DFT results

Within optB86b-vdW, CaO12Pb2Sn2Sr3 (space group P1, no. 1) (remark: doubtful: it includes the strain energy of another functional's geometry) is found to have an energy of mixing ΔE_mix (reference states: Sr2PbSnO6 and Ca2PbSnO6, both in space group P21/c) of 5.999 meV atom⁻¹.